- LiSrBi (100) surface (space group Pnma), 16.2 Å thick: r2SCAN+D4 (remark: doubtful: the cells may differ in a second way, such as a distortion that only some of them made, so their differences needn't come from the stated change) surface formation energy 0.8 J/m2
- Zr2PtSi2 (100) surface (space group Immm), 3.8 Å thick: PET-MAD-S 1.6 (machine-learned potential) surface formation energy 2.4 J/m2
- Co3Si (001) surface (space group Cmcm), 7.3 Å thick: HSE06 (remark: doubtful: it includes the strain energy of another functional's geometry) surface formation energy 1.2 J/m2
- In2PAs (110) surface (space group Pmn21), 8.2 Å thick: HISS (remark: doubtful: it includes the strain energy of another functional's geometry) surface formation energy 0.9 J/m2
- Sc5CoAg4 (101) surface (space group P4/mmm), 9.6 Å thick: HSE06 (remark: doubtful: it includes the strain energy of another functional's geometry) surface formation energy 1.5 J/m2
- Ti2CuH2 (100) surface (space group I4/mmm), 4.7 Å thick: optB88-vdW (remark: doubtful: it includes the strain energy of another functional's geometry) surface formation energy 2.0 J/m2
- Ru2NiCuAl4 (100) surface (space group I4mm), 6.0 Å thick: HSE12s (remark: doubtful: it includes the strain energy of another functional's geometry) surface formation energy 2.1 J/m2
- Pd7BiTe2 (100) surface (space group I4/mmm), 4.3 Å thick: HSE06 (remark: doubtful: it includes the strain energy of another functional's geometry) surface formation energy 0.7 J/m2
- Cs2PbSbH (010) surface (space group P21/m), 9.3 Å thick: PBEsol+D3(BJ) (remark: doubtful: it includes the strain energy of another functional's geometry) surface formation energy 0.5 J/m2
- ScTi2Ga4 (101) surface (space group I4/mmm), 4.2 Å thick: r2SCAN+SOC (remark: doubtful: it includes the strain energy of another functional's geometry) surface formation energy 1.5 J/m2
- NpNi2Ge2 (100) surface (space group I4/mmm), 8.0 Å thick: rVV10 (remark: not the ground state) surface formation energy 1.5 J/m2
- PtCu3 (space group R-3m), (11-20) surface, 6.6 Å film: PBEsol surface formation energy 2.0 J/m2
- ScPtNiGa (space group P63mc), (10-10) surface, 3.6 Å film: MACE-MPA-0 (machine-learned potential) surface formation energy 1.8 J/m2
- BeZnTe2 (010) surface (space group Pmc21), 7.1 Å thick: PBEsol surface formation energy 0.4 J/m2
- Y2SbTe (110) surface (space group P4/mmm), 15.3 Å thick: LDA (remark: doubtful: it includes the strain energy of another functional's geometry) surface formation energy 0.7 J/m2
- Hg3ZnTe4 (11-20) surface (space group R3m), 11.3 Å thick: HSE06 (remark: doubtful: it includes the strain energy of another functional's geometry) surface formation energy 0.1 J/m2
- Ta2NiGe (010) surface (space group P21/m), 7.2 Å thick: HSE06 (remark: doubtful: it includes the strain energy of another functional's geometry) surface formation energy 2.7 J/m2
- VIrCoAl (110) surface (space group F-43m), 8.3 Å thick: SevenNet-0 (machine-learned potential) surface formation energy 1.8 J/m2
- MnSi2 (manganese disilicide) (space group I4/mmm), (001) surface plane, 11.0 Å thick: HSE06 (remark: doubtful: it includes the strain energy of another functional's geometry) surface formation energy 1.7 J/m2
- Sc4HfPd5 (101) surface (space group P4/mmm), 12.8 Å thick: HSEsol (remark: doubtful: it includes the strain energy of another functional's geometry) surface formation energy 1.8 J/m2
- In3Se2S2 (110) surface (space group C2/m), 3.7 Å thick: r2SCAN+rVV10 surface formation energy 0.5 J/m2
- BaLaAu4 (100) surface (space group I-4m2), 4.2 Å thick: r2SCAN+SOC (remark: doubtful: it includes the strain energy of another functional's geometry) surface formation energy 0.8 J/m2
- CaZrP (100) surface (space group P4/nmm), 10.2 Å thick: PBEsol surface formation energy 1.3 J/m2
- Zr2Sn (001) surface (space group Pnma), 13.7 Å thick: LDA (remark: doubtful: it includes the strain energy of another functional's geometry) surface formation energy 2.0 J/m2